Simulation summary

| Crystal | Space group | Case | Method | Remark | Result |
|---|---|---|---|---|---|
| clean Si(111)-2×2 with adatoms | - | band of the antisymmetric B-H stretch of BH3 bonded to Si (2 modes per cell) at the reacting site after the step B2H6(g) → BH3* + BH3(g) (at an adatom and the nearest rest atom (bare Si and bare Si)), 1.5 nm² cell | r²SCAN+rVV10 | the product may have lower forms | harmonic wavenumber (intensity-weighted mean) 2439 cm-1; anharmonic wavenumber (Morse estimate) 2332 cm-1; harmonic wavenumber with D in place of H 1814 cm-1 |
| gaseous [AlMe2Cl]2 | - | name: chlorodimethylaluminium dimer | r²SCAN-D4//ωB97X-D3(BJ) | this method's mean absolute error is over its lab check's limit | vertical ionization energy 8.81 eV |
| ZnO | P6$_3$mc | Fe on Zn's site at the I1 stacking fault on (0001), charge +1 | PBEsol on r²SCAN geometries | not checked against measurements | segregation energy (on the site nearest the fault plane, negative if bound, from the side of the polar fault on which the guest's energy is lower) 0.024 eV; segregation energy (on the lowest site near the fault, negative if bound, from the side of the polar fault on which the guest's energy is lower) 0.005 eV |
| extra Au atom on the S side of free-standing Janus monolayer MoSSe in the 2H phase | - | - | r²SCAN+rVV10 | - | most stable charge with Fermi level in mid gap 0.00 e |
| amorphous oxide with a metal composition of In:Ga:Zn = 2:1:1 | - | Zn atom (bonded to 3 O; to 4 O without the defect; 1.57 Å from the defect) at an O vacancy holding one H (charge -1; as H on metal; the missing O was bonded to 1 Ga and 2 Zn; nearest metals Zn at 1.6 Å, Ga at 1.6 Å, Zn at 2.2 Å, Zn at 2.6 Å and In at 3.3 Å) | HSE06 on r²SCAN geometries | such values missed their lab check; a learned potential made the glass; the structure isn't a minimum in HSE06; it may ionize in a larger cell; metals trap two of the electrons, and in HSE06 such forms are almost never as stable as charge +1 | quadrupole coupling C_Q of ⁶⁷Zn 30.8 MHz |
| As$_2$Se$_3$ | C2/m | Ti$_{i}$ defect | DD-RSH-CAM | the guest may have taken a host atom's site; this charge state isn't settled | distance from the Ti atom to its nearest neighbour, Se (charge +4) 2.50 Å; distance from the Ti atom to its nearest neighbour, Se (charge +3) 2.62 Å; distance from the Ti atom to its nearest neighbour, As (charge +2) 2.54 Å |
| amorphous In-Ga-Zn oxide (In:Ga:Zn = 4:2:3) | - | O atom (bonded to 2 In and 1 Zn; 3.08 Å from the defect) at interstitial H (charge -1; as H on metal; nearest metals In at 1.8 Å, In at 2.0 Å, Ga at 2.8 Å, Zn at 3.3 Å and Zn at 3.4 Å) | r²SCAN | such values missed their lab check; a learned potential made the glass; usually not the lowest form at this charge; includes a lasting rearrangement of the glass | quadrupole coupling C_Q of ¹⁷O 4.68 MHz; field-gradient asymmetry η 0.20 |
| a-In-Ga-O (cation ratio In:Ga = 1:5) | - | Ga atom (with a share of the trapped electrons; neighbours O at 1.85, 1.98, 2.03 and 2.05 Å; nearest metal Ga at 2.55 Å; 2.21 Å from the defect) at an O vacancy holding one H (charge -1; as H on metal; the missing O was bonded to 3 Ga; nearest metals Ga at 2.1 Å, Ga at 2.2 Å, Ga at 2.3 Å, Ga at 3.1 Å and Ga at 3.7 Å) | HSE06 on r²SCAN geometries | such values missed their lab check; a learned potential made the glass; metals trap two of the electrons, and in HSE06 such forms are almost never as stable as charge +1; includes a lasting rearrangement of the glass | quadrupole coupling C_Q of ⁷¹Ga -24.8 MHz; field-gradient asymmetry η 0.45 |